First-principles data

| crystal | case | theory | remark | result |
|---|---|---|---|---|
| SiGe (F-43m) with N on 3.12% of the Si sites (7.3×10²⁰ cm⁻³) | ordered alloy, periodic array of neutral dopants, at the undoped r2SCAN lattice, no spin-orbit coupling | LAK on r2SCAN geometries | not checked against measurements; one dopant per cell can't show mixed charge states | number of free carriers per dopant in the host's bands 0.00 |
| crystalline germanium (Fd-3m) with 6.8×10²⁰ cm⁻³ of lead impurities occupying 1.56% of the lattice sites | neutral dopants on a regular lattice, r2SCAN cell of the dopant-free crystal, SOC off, L valley used for the CBM | TASK on r2SCAN geometries | not checked against measurements | number of free carriers per dopant in the host's bands 0.00 |
| β-Ga2O3:Mo (C2/m) with [Mo] = 3.2×10²¹ cm⁻³ (8.33% of the Ga sites) | periodic neutral impurity centers, 6 O in the first coordination shell, pristine r2SCAN lattice vectors, non-SOC calculation | HSE06 on r2SCAN geometries | not checked against measurements; one dopant per cell can't show mixed charge states | number of free carriers per dopant in the host's bands 0.00 |
| 4H-SiC (P63mc) with Te on 1.56% of the Si sites (7.6×10²⁰ cm⁻³) | periodic array of neutral dopants, site beside 4 C (hexagonal), at the undoped r2SCAN lattice, site symmetry 3m, no spin-orbit coupling | r2SCAN meta-GGA | not checked against measurements; another form is close in energy, and other methods may prefer it; one dopant per cell can't show mixed charge states | number of free carriers per dopant in the host's bands 0.00 |
| InGaZnO4 (R3m) with La on 25% of the In sites (3.1×10²¹ cm⁻³) | crystal with Ga and Zn in separate layers, periodic array of neutral dopants, at the undoped r2SCAN lattice, no spin-orbit coupling | TASK on r2SCAN geometries | not checked against measurements | number of free carriers per dopant in the host's bands 0.00 |
| SnO2 (P42/mnm) doped on the Sn site at an atomic ratio Ge/(Ge+Sn) of 4.17% (1.1×10²¹ cm⁻³) | periodic neutral impurities, r2SCAN lattice of the undoped host, spin-orbit coupling neglected | HSE06 on r2SCAN geometries | not checked against measurements | number of free carriers per dopant in the host's bands 0.00; calculated band gap of the undoped host 2.828 eV; calculated gap between the doped cell's filled and empty bands (at the sampled k-points) 2.695 eV |
| 3C-SiC:Ge (F-43m, [Ge] = 1.5×10²¹ cm⁻³, 3.12% of Si sites) | periodic neutral impurities, r2SCAN lattice of the undoped host, spin-orbit coupling neglected | LAK on r2SCAN geometries | not checked against measurements | number of free carriers per dopant in the host's bands 0.00 |
| N-site-doped GaN (P63mc, [Ge]/([Ge]+[N]) = 2.78%, N_Ge = 1.2×10²¹ cm⁻³) | periodic neutral impurities, r2SCAN lattice of the undoped host, spin-orbit coupling neglected | LAK on r2SCAN geometries | not checked against measurements; one dopant per cell can't show mixed charge states | number of free carriers per dopant in the host's bands 0.00 |
| 3C-SiC (F-43m) with Sn on 3.12% of the C sites (1.5×10²¹ cm⁻³) | periodic array of neutral dopants, at the undoped r2SCAN lattice, no spin-orbit coupling | LAK on r2SCAN geometries | not checked against measurements | number of free carriers per dopant in the host's bands 0.00 |
| β-Ga2O3:La (C2/m) with [La] = 3.2×10²¹ cm⁻³ (8.33% of the Ga sites) | periodic neutral impurity centers, 6 O in the first coordination shell, pristine r2SCAN lattice vectors, non-SOC calculation | r2SCAN meta-GGA | not checked against measurements | number of free carriers per dopant in the host's bands 0.00 |
| 3C-SiC (space group F-43m) with 1.56% of the C atoms replaced by Ge (7.6×10²⁰ cm⁻³) | periodic neutral impurities, r2SCAN lattice of the undoped host, spin-orbit coupling neglected | HSE06 on r2SCAN geometries | not checked against measurements | number of free carriers per dopant in the host's bands 0.00; calculated band gap of the undoped host 2.223 eV; calculated gap between the doped cell's filled and empty bands (at the sampled k-points) 1.605 eV |
| ZnO (P63mc) with Cd on 2.78% of the Zn sites (1.2×10²¹ cm⁻³) | periodic array of neutral dopants, at the undoped r2SCAN lattice, no spin-orbit coupling | TASK on r2SCAN geometries | not checked against measurements | number of free carriers per dopant in the host's bands 0.00 |